{"formula": "wurtzite aluminum nitride", "sg": "P63mc, #186", "case": "(10-10)-oriented surface, 8.1 Å slab", "lab value": "AlN (P63mc): ionisation energy 9.5 eV (air-exposed epitaxial film, unchanged after sputter and anneal, synchrotron ARUPS)", "xc": "HSE06@PBE", "E_vac − E_VBM [eV]": 6.53}
{"formula": "Ti3InO6", "sg": "R3, #146", "xc": "revPBE", "remark": "doubtful: it includes the strain energy of another functional's geometry", "E_form [eV/atom]": -2.34}
{"formula": "In6AlGaN8", "sg": "Cm, #8", "xc": "DFT-PBEsol", "mean atomic volume [Å³/atom]": 14.5}
{"formula": "Ru3Al", "sg": "Fm-3m, #225", "case": "point defect V_Ru^0 (next to 8 Ru), 32 atoms per supercell", "xc": "DFT (LDA)", "electronic density of states near the Fermi level (within about 0.4 eV) [states/eV per atom]": 1.175}